CO2 on Si/Ti-terminated Ti5Si3(0001) was studied in rev-vdW-DF2 (remark: the program warned about an electronic state), where its shortest O–Ti bond length between adsorbate and surface equals 2.04 Å, its shortest C–Ti bond length between adsorbate and surface equals 2.13 Å and its adsorbate O–C bond length equals 1.28 Å.